Calculated properties

* Rh5AgIn4 (P4/m): DFT-r2SCAN D_calc 11.03 g/cm³, energy relative to the most stable decomposition products 10 meV per atom, cohesive energy of the solid 4.35 eV/atom, DOS(E_F) 0.28 per eV per atom